CoIr₃Ni in Cm / r2SCAN / density of states within about 0.4 eV of the Fermi energy: 1.044 states/eV per atom / spin polarization ratio near the Fermi energy: -14.27 % / largest normal-mode wavenumber at the simulation cell's Brillouin-zone center: 231.3 1/cm / maximum atom-resolved spin moment: 1.913 μB / alloy formation enthalpy from the I4/m parent compounds Ir₄Ni and Co₄Ni: 11.00 meV per atom
Fe₂Sb in P4/nmm / r2SCAN / density of states within about 0.4 eV of the Fermi energy: 0.482 states/eV per atom / spin polarization ratio near the Fermi energy: -27.70 % / largest normal-mode wavenumber at the simulation cell's Brillouin-zone center: 283.9 1/cm / maximum atom-resolved spin moment: 2.897 μB